Task: estimate the HSE06@PBE result for the (100) surface of Pb4S2SeTe [C2/m] (21.1 Å film).
Answer: conduction band minimum below the vacuum level 4.3 eV

Task: estimate the PET-OMAD-S+D3(BJ) (machine-learned potential) result for a substitutional arsenic impurity at the tellurium site in LuAgTe2 [P-3m1] (1-in-18 replacement).
Answer: energy of substitution 0.5 eV